Computed values

PBE gives neutral Ge on the Se site in AuGaGeSe₄ (space group #82) (calculated in a cell of 35 atoms) a theoretical widest gap near the Fermi level of 0.358 eV and a theoretical gap between filled and empty levels of 0.358 eV.

optB88-vdW gives InGa₃Al₂N₆ (space group #8) a theoretical widest gap near the Fermi level of 1.969 eV and a theoretical gap between filled and empty levels of 1.969 eV.

PBE0 predicts that In₂AlAs₃ (space group #156) has a theoretical widest gap near the Fermi level of 1.477 eV and a theoretical gap between filled and empty levels of 1.477 eV.

PBE gives Pb3S2Se (space group P2/m) a theoretical widest gap near the Fermi level of 0.208 eV and a theoretical gap between filled and empty levels of 0.208 eV.

r²SCAN gives a P-for-Te substitution in ordered CdSe₀.₅Te₀.₅ (space group #160) (x_P = 14.3%) a theoretical widest gap near the Fermi level of 0.674 eV and a theoretical gap between filled and empty levels of 0.000 eV.

When Cu2CdGeS4 (Pmn21) is measured, the band gap is 2.05 eV (orthorhombic). HSEsol predicts that orthorhombic Cu₂CdGeS₄ has a theoretical widest gap near the Fermi level of 1.652 eV and a theoretical gap between filled and empty levels of 1.652 eV.

LAK gives Sc₂AlGaN₄ (space group #123) a theoretical widest gap near the Fermi level of 0.911 eV and a theoretical gap between filled and empty levels of 0.911 eV.

LDA predicts that a 2D sheet of SnBiSbTe₄ has a theoretical widest gap near the Fermi level of 0.636 eV and a theoretical gap between filled and empty levels of 0.636 eV.

PBE gives Sc2ZnGeO6 (space group R3) a theoretical widest gap near the Fermi level of 3.328 eV and a theoretical gap between filled and empty levels of 3.328 eV.

Measurements on undoped WS2 (P63/mmc) find a band gap of 1.32 eV (indirect, bulk). r²SCAN+D3(BJ) predicts that an I-for-S substitution in WS₂ (space group #194) (1 of 16 replaced) has a theoretical widest gap near the Fermi level of 0.642 eV and a theoretical gap between filled and empty levels of 0.000 eV.

TPSS gives a neutral Ga interstitial in InGaAl₄As₆ (space group #3) (calculated in a cell of 24 atoms) a theoretical widest gap near the Fermi level of 0.559 eV and a theoretical gap between filled and empty levels of 0.000 eV.

Experiment gives BaTiO3 (P4mm) a band gap of 3.3 eV (n-type). WC gives orthorhombic perovskite BaTiO₃ a theoretical widest gap near the Fermi level of 2.148 eV and a theoretical gap between filled and empty levels of 2.148 eV.

Measurements on Si0.5Ge0.5 (alloy, amorphous) find an optical gap of 1.45 eV (film, hydrogenated a-Si,Ge:H, about 50 at.% Ge, glow discharge, Tauc plot). r²SCAN predicts that ordered Si₀.₅Ge₀.₅ (space group #160) (+2.4% in-plane biaxial strain, (0001)-oriented (pseudocubic {111})) has a theoretical widest gap near the Fermi level of 0.318 eV and a theoretical gap between filled and empty levels of 0.318 eV.

PBE gives thortveitite-type Sc₂Si₂O₇ a theoretical widest gap near the Fermi level of 4.451 eV and a theoretical gap between filled and empty levels of 4.451 eV.

r²SCAN+D3(BJ)-ATM predicts that CaZn₅O₆ (space group #156) has a theoretical widest gap near the Fermi level of 1.290 eV and a theoretical gap between filled and empty levels of 1.290 eV.

When undoped AlP (F-43m) is measured, the band gap is 2.45 eV (300 K, indirect). PW91 predicts that a Mg-for-Al substitution in zinc blende AlP (1 of 16 replaced) has a theoretical widest gap near the Fermi level of 1.556 eV and a theoretical gap between filled and empty levels of 0.000 eV.